At the r2SCAN level, monoclinic Zr2Nb2B3 (C2/m) shows a crystal density of 6.269 g cm⁻³, a mean nearest-neighbour (NN) spacing of 2.296 Å, a lattice parameter a of 11.08 Å, a cell length b of 3.440 Å, a unit-cell edge length c of 5.707 Å and a β (conventional cell) of 102.5 °.

According to r2SCAN, trigonal Rh4NiMn5 (P3m1) has a crystal density of 8.698 g cm⁻³, a mean nearest-neighbour (NN) spacing of 2.596 Å, a lattice parameter a of 2.781 Å, a unit-cell edge length c of 21.23 Å and a Mn-site bond length averaged over the 12 nearest neighbours of 2.742 Å.

At the r2SCAN level, CdIrLi2 (I4/mmm) shows a crystal density of 9.042 g cm⁻³, a lattice parameter a of 3.940 Å and a Cd-site bond length averaged over the 12 nearest neighbours of 2.746 Å.

At the PBEsol level, orthorhombic Na2AlF5 (Immm) shows a crystal density of 2.828 g cm⁻³, a mean nearest-neighbour (NN) spacing of 1.944 Å, a lattice parameter a of 3.628 Å, a cell length b of 5.356 Å, a unit-cell edge length c of 10.15 Å and a Na-site bond length averaged over the 6 nearest neighbours of 2.352 Å.

According to r2SCAN, trigonal V2C (P-3m1) has a crystal density of 5.861 g cm⁻³, a mean nearest-neighbour (NN) spacing of 2.017 Å, a lattice parameter a of 2.877 Å, a unit-cell edge length c of 4.502 Å and a V-site bond length averaged over the 3 nearest neighbours of 2.017 Å. When it is measured, the density is 5.75 g/cm³ (Mo2C type, x-ray) and a = 2.906, c = 4.597 Å (Mo2C type, pseudohexagonal).

According to HSE06, spinel ZnGa2O4 (Fd-3m) (under biaxial strain of +1.5% in the (001) plane) has a crystal density of 6.054 g cm⁻³, a mean nearest-neighbour (NN) spacing of 1.980 Å, a shortest Zn nearest-neighbour distance of 1.992 Å, a distance from Zn to its farthest first-shell neighbor of 1.992 Å and an ε_⊥ (normal to the (001) plane) of -1.708 %. As measured, unstrained ZnGa2O4 (Fd-3m) has a density of 6.1544 g/cm³.

According to rev-vdW-DF2, monoclinic HfNbSe2Te2 (C2/m) has a crystal density of 7.397 g cm⁻³, a mean nearest-neighbour (NN) spacing of 2.701 Å, a lattice parameter a of 14.50 Å, a cell length b of 3.660 Å, a unit-cell edge length c of 6.386 Å and a β (conventional cell) of 114.9 °.

According to r2SCAN, BaIn4P2 (C2/m) has a crystal density of 5.790 g cm⁻³, a mean nearest-neighbour (NN) spacing of 2.785 Å, a lattice parameter a of 11.69 Å, a cell length b of 3.902 Å, a unit-cell edge length c of 9.220 Å and a β (conventional cell) of 116.1 °.

At the r2SCAN level, monoclinic Ag3Cd2PO6 (C2/m) shows a crystal density of 6.999 g cm⁻³, a mean nearest-neighbour (NN) spacing of 1.917 Å, a lattice parameter a of 5.508 Å, a cell length b of 9.583 Å, a unit-cell edge length c of 6.399 Å and a β (conventional cell) of 108.4 °.

At the r2SCAN level, orthorhombic CoTaNbSb3 (I212121) shows a crystal density of 9.755 g cm⁻³, a mean nearest-neighbour (NN) spacing of 2.791 Å, a lattice parameter a of 5.353 Å, a cell length b of 5.355 Å, a unit-cell edge length c of 16.58 Å and a Co-site bond length averaged over the 8 nearest neighbours of 2.761 Å.

According to r2SCAN, Cu2CdGeSe2Te2 (P1) (P1 order with 50% unlike pairs) has a crystal density of 5.759 g cm⁻³, a mean nearest-neighbour (NN) spacing of 2.476 Å, a lattice parameter a of 7.217 Å, a cell length b of 7.251 Å and a unit-cell edge length c of 8.434 Å.

At the PBEsol level, tetragonal HfTiRu3 (P4mm) shows a crystal density of 11.63 g cm⁻³, a mean nearest-neighbour (NN) spacing of 2.624 Å, a lattice parameter a of 3.114 Å, a unit-cell edge length c of 15.60 Å and a Ru-site bond distance averaged over the first neighbor shell of 2.783 Å.

According to r2SCAN, LiCa5Hg5Sn (Imm2) has a crystal density of 7.203 g cm⁻³, a mean nearest-neighbour (NN) spacing of 3.131 Å, a lattice parameter a of 5.196 Å, a cell length b of 15.68 Å, a unit-cell edge length c of 7.523 Å and a Hg-site bond distance averaged over the first neighbor shell of 3.326 Å.

At the PBEsol level, tetragonal Ag5CuO2Te (P4/mmm) shows a crystal density of 7.424 g cm⁻³, a mean nearest-neighbour (NN) spacing of 2.263 Å, a lattice parameter a of 4.178 Å, a unit-cell edge length c of 9.772 Å and an Ag-site bond length averaged over the 2 nearest neighbours of 2.412 Å.

According to PBEsol, tetragonal TiCu2Pt (P4/mmm) has a crystal density of 11.43 g cm⁻³, a mean nearest-neighbour (NN) spacing of 2.607 Å, a lattice parameter a of 3.687 Å, a unit-cell edge length c of 3.956 Å and a Cu-site bond length averaged over the 12 nearest neighbours of 2.671 Å.

According to PBEsol, Cd10SSeTe8 (C2/m) has a crystal density of 7.282 g cm⁻³, a mean nearest-neighbour (NN) spacing of 2.858 Å, a lattice parameter a of 29.92 Å, a cell length b of 4.155 Å, a unit-cell edge length c of 8.357 Å and a β (conventional cell) of 98.00 °.

At the r2SCAN level, tetragonal HfMgTi2As2 (I4mm) shows a crystal density of 7.033 g cm⁻³, a mean nearest-neighbour (NN) spacing of 2.705 Å, a lattice parameter a of 3.881 Å, a unit-cell edge length c of 14.05 Å and an As-site bond length averaged over the 9 nearest neighbours of 2.747 Å.

According to r2SCAN, MnGa2Al6 (P-6) has a crystal density of 4.208 g cm⁻³ and a mean nearest-neighbour (NN) spacing of 2.526 Å.

At the HSE06 level, monoclinic Hg3HfSe2Br6 (P21/c) shows a crystal density of 6.110 g cm⁻³, a mean nearest-neighbour (NN) spacing of 2.573 Å, a lattice parameter a of 7.184 Å, a cell length b of 7.825 Å, a unit-cell edge length c of 13.71 Å and a β (conventional cell) of 90.44 °.

At the PBEsol level, Ba2FePbS6 (P4/mmm) shows a crystal density of 5.025 g cm⁻³, a mean nearest-neighbour (NN) spacing of 2.565 Å, a lattice parameter a of 4.985 Å, a unit-cell edge length c of 9.706 Å and a S-site bond distance averaged over the first neighbor shell of 2.425 Å.

According to PBEsol, Sb3AsS3 (P21/m) has a crystal density of 5.025 g cm⁻³, a mean nearest-neighbour (NN) spacing of 2.572 Å, a lattice parameter a of 8.104 Å, a cell length b of 3.961 Å, a unit-cell edge length c of 11.19 Å and a β (conventional cell) of 99.25 °.

According to PBEsol, hexagonal CsLaS2 (P63/mmc) has a crystal density of 4.441 g cm⁻³, a mean nearest-neighbour (NN) spacing of 3.039 Å, a lattice parameter a of 4.281 Å and a La-site bond length averaged over the 6 nearest neighbours of 2.889 Å.

According to HSE06, In2Ga3Al2Sb7 (R3m) has a crystal density of 5.179 g cm⁻³, a mean nearest-neighbour (NN) spacing of 2.685 Å, a lattice parameter a of 4.431 Å, a unit-cell edge length c of 76.07 Å and a Sb-site bond length averaged over the 4 nearest neighbours of 2.716 Å.

At the r2SCAN level, tetragonal BaCaAg2Te2F2 (P4mm) shows a crystal density of 6.190 g cm⁻³, a mean nearest-neighbour (NN) spacing of 2.693 Å, a lattice parameter a of 4.339 Å, a unit-cell edge length c of 9.778 Å and a Ca-site bond length averaged over the 4 nearest neighbours of 2.442 Å.